Calculated properties

1. Sc5AlN6 in P2/m: PET-MAD-S 1.6 (machine-learned potential) bulk modulus 205 GPa
2. Mo$_{3}$O$_{12}$W in Pm, #6, +1.5% shear strain between [010] and [100]: rev-vdW-DF2 mean electron effective mass 0.89 electron masses